Computed values

MgSr<sub>2</sub>TeO<sub>6</sub> [C2/m], tellurium-on-magnesium antisite, under the most favorable growth conditions for the defect by r2SCAN with HSE06 band edges (remark: further charges may be stable) -> formation energy with Fermi level at valence band top (charge +4) -6.21 eV, formation energy with Fermi level at valence band top (charge +3) -4.04 eV, formation energy with Fermi level at valence band top (charge +2) -2.50 eV
RbVO<sub>8</sub>P<sub>2</sub> [P2<sub>1</sub>/c], titanium dopant on a vanadium site, under the most favorable growth conditions for the defect by r2SCAN with HSE06 band edges -> formation energy with Fermi level at valence band top (charge +1) 1.09 eV, formation energy with Fermi level at valence band top (charge 0) 2.14 eV, formation energy with Fermi level at valence band top (charge -1) 3.77 eV
BeCN<sub>2</sub> [I-4m2], phosphorus dopant on a nitrogen site, host decomposition products as atomic reservoirs by r2SCAN with HSE06 band edges (remark: further charges may be stable) -> formation energy with Fermi level at valence band top (charge +2) 4.46 eV, formation energy with Fermi level at valence band top (charge +1) 4.74 eV, formation energy with Fermi level at valence band top (charge 0) 6.12 eV, formation energy with Fermi level at valence band top (charge -1) 10.45 eV, formation energy with Fermi level at valence band top (charge -2) 12.91 eV
GaAl2P3 [Cc], P on Al's site, site 4a at 0.5 0.08 0.5, in the growth that favours it most by r2SCAN with HSE06 band edges -> formation energy with Fermi level at valence band top (charge +2) -0.64 eV, formation energy with Fermi level at valence band top (charge +1) 0.63 eV, formation energy with Fermi level at valence band top (charge 0) 2.14 eV, formation energy with Fermi level at valence band top (charge -1) 4.33 eV, formation energy with Fermi level at valence band top (charge -2) 6.96 eV
Tl<sub>2</sub>Rb<sub>3</sub>I<sub>5</sub> [C2/m], oxygen dopant on an iodine site, Wyckoff position 2c at (0, 0, 0.5), growth conditions giving the defect its lowest formation energy by r2SCAN+rVV10 with HSE06 band edges -> formation energy with Fermi level at valence band top (charge +1) 1.28 eV, formation energy with Fermi level at valence band top (charge 0) 1.97 eV, formation energy with Fermi level at valence band top (charge -1) 2.99 eV
HgGa4As4Se [R3m], C on As's site, site 3a at 0 0 0.85, in the growth that favours it most by r2SCAN+rVV10 with HSE06 band edges -> formation energy with Fermi level at valence band top (charge 0) 3.00 eV, formation energy with Fermi level at valence band top (charge -1) 3.02 eV
Al<sub>2</sub>GeSe [I-42d], nitrogen dopant on a selenium site, under the most favorable growth conditions for the defect by r2SCAN with HSE06 band edges -> formation energy with Fermi level at valence band top (charge 0) 2.93 eV, formation energy with Fermi level at valence band top (charge -1) 2.98 eV
CuSi<sub>2</sub>P<sub>3</sub> [Cc], oxygen dopant on a phosphorus site, 4a site, fractional coordinates 0.12, 0.08, 0.37, growth limit where the defect forms most readily by r2SCAN with HSE06 band edges -> formation energy with Fermi level at valence band top (charge +1) 1.54 eV, formation energy with Fermi level at valence band top (charge 0) 2.48 eV, formation energy with Fermi level at valence band top (charge -1) 3.80 eV
Zn<sub>2</sub>YLaAs<sub>2</sub>O<sub>2</sub> [P4mm], carbon dopant on an arsenic site, Wyckoff site 1b, x = 0.5, y = 0.5, z = 0.8, growth conditions minimizing the defect formation energy by r2SCAN with HSE06 band edges -> formation energy with Fermi level at valence band top (charge 0) 3.59 eV, formation energy with Fermi level at valence band top (charge -1) 3.60 eV
wurtzite AlAs [P63mc], Se on As's site, in the growth that favours it most by r2SCAN with HSE06 band edges (remark: further charges may be stable) -> formation energy with Fermi level at valence band top (charge +1) -0.86 eV, formation energy with Fermi level at valence band top (charge -1) 3.68 eV
BaCaZnP2 [Cmc21], Pr on Ca's site, in the growth that favours it most by r2SCAN+rVV10 with HSE06 band edges -> formation energy with Fermi level at valence band top (charge +1) -0.41 eV, formation energy with Fermi level at valence band top (charge 0) 0.77 eV
zinc-blende GaN [F-43m], N vacancy, in the growth that favours it most by r2SCAN with HSE06 band edges -> formation energy with Fermi level at valence band top (charge +3) -0.44 eV, formation energy with Fermi level at valence band top (charge +2) -0.31 eV, formation energy with Fermi level at valence band top (charge +1) -0.01 eV, formation energy with Fermi level at valence band top (charge 0) 2.81 eV, formation energy with Fermi level at valence band top (charge -1) 6.03 eV
BiSb<sub>3</sub>Se<sub>6</sub> [P2<sub>1</sub>/m], tin dopant on an antimony site, at (0.94, 0.25, 0.17), Wyckoff 2e, for the growth condition that minimizes the defect's E<sub>f</sub> by r2SCAN+rVV10 with HSE06 band edges -> formation energy with Fermi level at valence band top (charge 0) 0.47 eV, formation energy with Fermi level at valence band top (charge -1) 0.47 eV
Y2S3 [Pnma], Hf on Y's site, site 4c at 0.01 0.25 0.19, in the growth that favours it most by r2SCAN with HSE06 band edges -> formation energy with Fermi level at valence band top (charge +1) -1.35 eV, formation energy with Fermi level at valence band top (charge 0) 0.08 eV
HfScCuSe<sub>4</sub> [Imma], selenium vacancy defect, most favourable growth environment for this defect, position 8i, (x, y, z) = (0.24, 0.25, 0.01) by r2SCAN with HSE06 band edges (remark: further charges may be stable) -> formation energy with Fermi level at valence band top (charge +2) 1.52 eV, formation energy with Fermi level at valence band top (charge +1) 2.08 eV, formation energy with Fermi level at valence band top (charge 0) 2.67 eV
GaAlP2 [I-42d], Pm on Ga's site, in the growth that favours it most by r2SCAN with HSE06 band edges -> formation energy with Fermi level at valence band top (charge +2) 3.28 eV, formation energy with Fermi level at valence band top (charge +1) 2.75 eV, formation energy with Fermi level at valence band top (charge 0) 2.45 eV, formation energy with Fermi level at valence band top (charge -2) 7.86 eV
SnMgCu<sub>2</sub>Te<sub>4</sub> [I-4], neodymium dopant on a copper site, Wyckoff position 2c at (0, 0.5, 0.25), growth conditions giving the defect its lowest formation energy by r2SCAN+rVV10 with HSE06 band edges (remark: further charges may be stable) -> formation energy with Fermi level at valence band top (charge +2) 1.65 eV, formation energy with Fermi level at valence band top (charge +1) 2.00 eV, formation energy with Fermi level at valence band top (charge 0) 2.39 eV
V<sub>2</sub>Sr<sub>2</sub>O<sub>7</sub> [C2/m], hydrogen interstitial, under the most favorable growth conditions for the defect by r2SCAN with HSE06 band edges -> formation energy with Fermi level at valence band top (charge +1) -2.10 eV, formation energy with Fermi level at valence band top (charge 0) 1.32 eV, formation energy with Fermi level at valence band top (charge -1) 6.01 eV
ZnCdHg<sub>2</sub>S<sub>4</sub> [I-42m], lithium dopant on a mercury site, under the most favorable growth conditions for the defect by r2SCAN with HSE06 band edges -> formation energy with Fermi level at valence band top (charge +1) 0.52 eV, formation energy with Fermi level at valence band top (charge -1) 0.98 eV
Y3Au3Sb4 [I-43d], Ho on Y's site, in the growth that favours it most by r2SCAN with HSE06 band edges -> formation energy with Fermi level at valence band top (charge 0) 0.07 eV
ZnCaSrP<sub>2</sub> [Cmc2<sub>1</sub>], calcium-on-zinc antisite, under the most favorable growth conditions for the defect by r2SCAN with HSE06 band edges -> formation energy with Fermi level at valence band top (charge 0) 0.88 eV
Cd3Se2S [Cc], Se on Cd's site, site 4a at 0.0 0.24 0.51, in the growth that favours it most by r2SCAN+rVV10 with HSE06 band edges (remark: further charges may be stable) -> formation energy with Fermi level at valence band top (charge +2) 0.88 eV, formation energy with Fermi level at valence band top (charge +1) 1.05 eV, formation energy with Fermi level at valence band top (charge 0) 1.64 eV
Ga2TeS2 [Cc], Co on Ga's site, site 4a at 0 0.07 0, in the growth that favours it most by r2SCAN+rVV10 with HSE06 band edges -> formation energy with Fermi level at valence band top (charge -4) 10.18 eV
CuPt-ordered Ga2AsP [R3m], interstitial H, in the growth that favours it most by r2SCAN with HSE06 band edges -> formation energy with Fermi level at valence band top (charge +1) 1.37 eV, formation energy with Fermi level at valence band top (charge 0) 2.83 eV, formation energy with Fermi level at valence band top (charge -1) 3.25 eV
W2O3(PO4)2 [Pnma], O vacancy, site 4c at 0.33 0.25 0.52, in the growth that favours it most by r2SCAN with HSE06 band edges (remark: further charges may be stable) -> formation energy with Fermi level at valence band top (charge +2) -5.19 eV, formation energy with Fermi level at valence band top (charge +1) -2.08 eV
BeAs<sub>2</sub> [C2/c], sulfur dopant on an arsenic site, 8f site at (0.17, 0.06, 0.93), most favorable growth conditions for the defect by r2SCAN with HSE06 band edges -> formation energy with Fermi level at valence band top (charge +1) 1.51 eV, formation energy with Fermi level at valence band top (charge 0) 1.92 eV, formation energy with Fermi level at valence band top (charge -1) 3.01 eV
SrZnO2 [Pnma], interstitial O, in the growth that favours it most by r2SCAN with HSE06 band edges -> formation energy with Fermi level at valence band top (charge +1) 1.91 eV, formation energy with Fermi level at valence band top (charge 0) 1.76 eV, formation energy with Fermi level at valence band top (charge -1) 4.33 eV, formation energy with Fermi level at valence band top (charge -2) 6.70 eV
olivine-type Ca<sub>2</sub>SiS<sub>4</sub>, chlorine dopant on a sulfur site, 8d site (0.17, 0.54, 0.27), growth conditions most favorable to the defect by r2SCAN with HSE06 band edges -> formation energy with Fermi level at valence band top (charge +1) -1.12 eV, formation energy with Fermi level at valence band top (charge 0) 1.56 eV, formation energy with Fermi level at valence band top (charge -1) 4.65 eV
AgCdInSe3 [Cm], Ag vacancy, in the growth that favours it most by r2SCAN+rVV10 with HSE06 band edges (remark: further charges may be stable) -> formation energy with Fermi level at valence band top (charge -1) 0.83 eV
Cu2ZnSnS4 [I-4], Sn on Zn's site, in the growth that favours it most by r2SCAN with HSE06 band edges (remark: further charges may be stable) -> formation energy with Fermi level at valence band top (charge +2) -0.03 eV, formation energy with Fermi level at valence band top (charge +1) 0.60 eV, formation energy with Fermi level at valence band top (charge 0) 1.49 eV
cinnabar-type HgSe [P3<sub>2</sub>21], mercury self-interstitial, under the most favorable growth conditions for the defect by r2SCAN+rVV10 with HSE06 band edges (remark: further charges may be stable) -> formation energy with Fermi level at valence band top (charge +2) -0.52 eV, formation energy with Fermi level at valence band top (charge +1) 0.84 eV, formation energy with Fermi level at valence band top (charge 0) 2.21 eV
PtAgO<sub>2</sub> [P2/m], silver vacancy defect, 1c position, (x, y, z) = (0, 0, 0.5), μ<sub>i</sub> fixed by equilibrium with the crystal's decomposition products by r2SCAN with HSE06 band edges (remark: further charges may be stable) -> formation energy with Fermi level at valence band top (charge 0) 0.97 eV, formation energy with Fermi level at valence band top (charge -1) 1.26 eV